r²SCAN+rVV10 with HSE06 band edges gives RbF(100) on top of LaCuOSe(102) a valence band offset Ev(RbF) − Ev(LaCuOSe) of -5.73 eV and a conduction band offset Ec(RbF) − Ec(LaCuOSe) of -0.610 eV. r²SCAN+rVV10 with HSE06 band edges gives RbF(100) on top of SrCN2(11-20) a valence band offset Ev(RbF) − Ev(SrCN2) of -3.50 eV and a conduction band offset Ec(RbF) − Ec(SrCN2) of -0.164 eV.